Calculations on the (112̄0) surface plane of hexagonal NbRuGe in P6̄m2 (film thickness 6.4 Å) with hybrid DFT (HSE06) (remark: doubtful: it includes the strain energy of another functional's geometry) yield a surface energy per unit area of 2.49 J m-2.
Calculations on the (110) surface plane of tetragonal BaY₄In₅ in P4/mmm (film thickness 8.0 Å) with r2SCAN+SOC yield a vacuum work function of 3.54 eV.